DFT results

| Formula | Symmetry | Functional | Remark | ω_max(Γ) [cm⁻¹] |
|---|---|---|---|---|
| platinum nickel phosphide Pt₆Ni₅P | Immm | DFT (PBEsol) | without LO-TO splitting | 277 |
| cesium thallium copper chloride CsTlCu₂Cl₄ | I222 | PET-OMAD-S+D3(BJ) (machine-learned potential) | doubtful: it relaxed to a cell whose proportions differ from the given one's by over 8%; without LO-TO splitting | 397 |
| Al₂B₂N₃As | Cm | DFT (PBEsol) | without LO-TO splitting | 1138 |
| SnAgBaNaSe₄ | I4̄ | PET-MAD-S 1.6 (machine-learned potential) | without LO-TO splitting | 229 |